Simulation summary

formula & method & remark & ΔE$_{seg}$ (reference: most stable solute site in bulk Cu, negative = segregation favored) [eV] \\
\hline
Co diffusion along the Σ5 (001) twist grain boundary in fcc Cu & RPBE & the same calculation in r2SCAN missed its lab check & 0.07 \\